{"formula": "AgCdInSe3", "sg": "Cm", "case": "Sn on In's site, in the growth that favours it most", "xc": "r2SCAN+rVV10 with HSE06 band edges", "formation energy with Fermi level at valence band top (charge +1) [eV]": -0.07, "formation energy with Fermi level at valence band top (charge 0) [eV]": 0.66, "formation energy with Fermi level at valence band top (charge -1) [eV]": 1.93}
{"formula": "YSi3N5", "sg": "P212121", "case": "Al on Si's site, site 4a at 0.04 0.96 0.04, in the growth that favours it most", "xc": "r2SCAN with HSE06 band edges", "remark": "further charges may be stable", "formation energy with Fermi level at valence band top (charge 0) [eV]": 2.23, "formation energy with Fermi level at valence band top (charge -1) [eV]": 3.22}
{"formula": "wolframite-type MgMoO4", "case": "molybdenum self-interstitial (Mo_i), defect formation energy minimized over growth conditions", "xc": "r2SCAN with HSE06 band edges", "remark": "further charges may be stable", "formation energy with Fermi level at valence band top (charge 0) [eV]": 2.00}
{"formula": "LaSiP3", "sg": "P21/c, #14", "case": "arsenic substitutional on phosphorus (AsP), site 4e, (x, y, z) = (0.32, 0.71, 0.74), μ limit with the lowest defect E_form", "xc": "r2SCAN with HSE06 band edges", "formation energy with Fermi level at valence band top (charge 0) [eV]": 0.00}
{"formula": "Mg2Mo3O8", "sg": "P63mc, #186", "case": "fluorine substitutional on oxygen (FO), lattice site 2a (0 0 0.08), growth environment most favourable for its incorporation", "xc": "r2SCAN with HSE06 band edges", "remark": "further charges may be stable", "formation energy with Fermi level at valence band top (charge +1) [eV]": -0.46}
{"formula": "Ti2RhIrAs2", "sg": "Pm", "case": "As vacancy, site 1b at 0.12 0.5 0.88, in the growth that favours it most", "xc": "r2SCAN with HSE06 band edges", "remark": "further charges may be stable", "formation energy with Fermi level at valence band top (charge +1) [eV]": 3.13, "formation energy with Fermi level at valence band top (charge 0) [eV]": 3.76, "formation energy with Fermi level at valence band top (charge -1) [eV]": 4.64, "formation energy with Fermi level at valence band top (charge -2) [eV]": 5.64, "formation energy with Fermi level at valence band top (charge -3) [eV]": 6.92}
{"formula": "Zn3BeS4", "sg": "I-42m, #121", "case": "vacant zinc site (VZn), lattice site 2a (0 0 0), growth environment most favourable for its incorporation", "xc": "r2SCAN with HSE06 band edges", "formation energy with Fermi level at valence band top (charge +4) [eV]": 2.11, "formation energy with Fermi level at valence band top (charge +2) [eV]": 1.46, "formation energy with Fermi level at valence band top (charge +1) [eV]": 2.85, "formation energy with Fermi level at valence band top (charge 0) [eV]": 2.94, "formation energy with Fermi level at valence band top (charge -1) [eV]": 3.23, "formation energy with Fermi level at valence band top (charge -2) [eV]": 4.64}
{"formula": "CaP2O6", "sg": "Cc, #9", "case": "sulfur substitutional on oxygen (SO), lattice site 4a (0.32 0.4 0.37), growth environment most favourable for its incorporation", "xc": "r2SCAN with HSE06 band edges", "remark": "further charges may be stable", "formation energy with Fermi level at valence band top (charge +2) [eV]": -1.66, "formation energy with Fermi level at valence band top (charge +1) [eV]": -0.39, "formation energy with Fermi level at valence band top (charge 0) [eV]": 1.10}